monoclinic ordered Sb₈Te₂.₅Se₀.₅ (P2/m)
functional: rev-vdW-DF2
mixing enthalpy with respect to R-3m Sb₈Te₃ and R-3m Sb₈Se₃: -0.512 meV per atom